Calculated properties

Calculations on a C atom (in C5MoO5; bonded to O and Mo) of reacted Mo(CO)6 (split into C5MoO5 (on Cu) and CO (on Cu)) on pristine copper (100) substrate (at a coverage of 0.99/nm²) with r2SCAN ΔSCF on r2SCAN+rVV10 geometries (remark: not checked against measurements; other products may be lower; a charge-transfer final state, so the main line may lie higher) yield a core-level C 1s binding-energy shift (relative to C bonded to O and Mo in gaseous hexacarbonylmolybdenum, after adding the adsorbate-free surface's work function) of -2.63 eV and a final-state (screening) part of the C 1s shift (relative to C bonded to O and Mo in gaseous hexacarbonylmolybdenum, after adding the adsorbate-free surface's work function) of -2.46 eV.